Calculated properties

[PBEsol] aluminium (Fm-3m), Nb randomly substituted for Al, 5.8 per 100 lattice sites: root-mean-square displacement of the atoms from their lattice sites = 0.06 Å, largest principal strain against the perfect crystal at equal volume (in any cell, uncertain by up to 2 points) = 0.7 %